Compound & Symmetry & Case & Method & Remark & E$_{f}$ [eV] \\
\hline
SnSi4C5 & P3m1 & neutral Li interstitial, 30-atom cell, from the pure elements & GGA-PBE & doubtful & 1.86 \\
Janus SnSSe & P3m1 & neutral F interstitial defect ($\mathrm{F_{i}}$), 27-site supercell, all Δμ = 0 relative to the elemental phases & LDA & doubtful: it includes the strain energy of another functional's geometry & -1.78 \\
Sn$_{2}$CuAu & P$\bar{6}$m2 & neutral Cu antisite on the Sn site ($\mathrm{Cu_{Sn}}$) (next to 3 Au and 3 Cu), 32-site supercell, all Δμ = 0 relative to the elemental phases & GGA-PBEsol & doubtful: it includes the strain energy of another functional's geometry & 1.45 \\
Sn$_{2}$SiGeO$_{8}$ & Immm & neutral O monovacancy ($\mathrm{V_{O}}$) (next to 1 Ge and 2 Sn), 24-site supercell, all Δμ = 0 relative to the elemental phases & SevenNet-l3i5 (machine-learned potential) & - & 3.96 \\
ZrHfC$_{2}$ & R$\bar{3}$m & neutral Zr antisite on the Hf site ($\mathrm{Zr_{Hf}}$), in-plane biaxial strain of +1%, (0001) orientation (pseudocubic {111}), 32-atom simulation cell, elemental phases as reference & MACE-MPA-0 (machine-learned potential) & - & 0.28 \\
post-perovskite calcium iridate & - & neutral O monovacancy ($\mathrm{V_{O}}$) (5-fold site), 30-site supercell, all Δμ = 0 relative to the elemental phases & GGA-PBEsol & - & 3.22 \\
In$_{4}$Sb$_{3}$As & P$\bar{4}$3m & neutral As antisite on the In site ($\mathrm{As_{In}}$), 32-site supercell, all Δμ = 0 relative to the elemental phases & LDA & doubtful: it includes the strain energy of another functional's geometry & 1.35 \\
B2 MgTl & Pm-3m & neutral Tl interstitial, 32-atom cell, Tl-rich & PET-MAD-S 1.6 (machine-learned potential) & - & 1.76 \\
GaZr$_{2}$ & I4/mcm & neutral O interstitial defect ($\mathrm{O_{i}}$), 24-atom supercell, Zr-rich conditions & SevenNet-l3i5 (machine-learned potential) & - & -2.23 \\
AlGa$_{3}$As$_{4}$ & P3m1 & neutral As monovacancy ($\mathrm{V_{As}}$) (site 1 of 4), 32-site supercell, all Δμ = 0 relative to the elemental phases & SevenNet-l3i5 (machine-learned potential) & - & 3.30 \\
AlGaSc$_{2}$N$_{4}$ & I$\bar{4}$ & neutral Sc monovacancy ($\mathrm{V_{Sc}}$) (site 2 of 2), 32-site supercell, all Δμ = 0 relative to the elemental phases & GGA-PBEsol & - & 9.22 \\
YLa & R3m & neutral C interstitial defect ($\mathrm{C_{i}}$), 24-atom supercell, Y-rich conditions & r2SCAN+D3(BJ) & - & -0.73 \\
Si$_{7}$C & P$\bar{4}$3m & neutral C monovacancy ($\mathrm{V_{C}}$), 32-atom supercell, Si-rich conditions & GGA-PBE & - & 3.23 \\
Al$_{2}$Mg & Cmmm & neutral B interstitial defect ($\mathrm{B_{i}}$), 36-atom supercell, Mg-rich conditions & PET-MAD-S 1.6 (machine-learned potential) & - & 0.79 \\
Ga$_{2}$TeSe & P3m1 & neutral Cu interstitial defect ($\mathrm{Cu_{i}}$), 48-site supercell, all Δμ = 0 relative to the elemental phases & PET-OMat-S+D3(BJ) (machine-learned potential) & - & 1.06 \\
Al$_{3}$Cu & P4/mmm & neutral Al antisite on the Cu site ($\mathrm{Al_{Cu}}$), 32-atom supercell, Cu-rich conditions & LDA & doubtful: it includes the strain energy of another functional's geometry & 0.54 \\
B$_{12}$AsP & R3m & neutral B monovacancy ($\mathrm{V_{B}}$) (site 3 of 4), 56-site supercell, all Δμ = 0 relative to the elemental phases & MACE-MPA-0 (machine-learned potential) & - & 2.53 \\
Ta2Se3S & P3m1 & neutral S-on-Se antisite (site 3 of 3), 24-atom cell, from the pure elements & LDA & doubtful: it includes the strain energy of another functional's geometry & -0.56 \\
Al$_{3}$In$_{2}$AsSb$_{4}$ & Cm & neutral Sb monovacancy ($\mathrm{V_{Sb}}$) (site 2 of 4), 30-site supercell, all Δμ = 0 relative to the elemental phases & GGA-PBE & - & 2.88 \\
ε-dititanium nitride & - & neutral H interstitial defect ($\mathrm{H_{i}}$), 24-atom supercell, Ti-rich conditions & r²SCAN & - & -0.48 \\
Nb$_{4}$Ta$_{2}$AsP$_{5}$ & Cm & neutral Nb monovacancy ($\mathrm{V_{Nb}}$) (site 4 of 4), 36-site supercell, all Δμ = 0 relative to the elemental phases & r²SCAN & doubtful & 4.15 \\
ZrHfS$_{2}$Te$_{2}$ & Pm & neutral Zr antisite on the Hf site ($\mathrm{Zr_{Hf}}$) (site 2 of 2), 24-site supercell, all Δμ = 0 relative to the elemental phases & MACE-MPA-0 (machine-learned potential) & doubtful: it includes the strain energy of another functional's geometry & -0.01 \\
defect chalcopyrite zinc aluminum selenide & - & neutral Zn monovacancy ($\mathrm{V_{Zn}}$), 35-site supercell, all Δμ = 0 relative to the elemental phases & GGA-PBEsol & doubtful: it includes the strain energy of another functional's geometry & 3.19 \\
Sn$_{5}$Ge$_{11}$ & Pmm2 & neutral Sn monovacancy ($\mathrm{V_{Sn}}$) (site 1 of 3), 32-atom supercell, Sn-rich conditions & GGA-PBEsol & - & 2.32 \\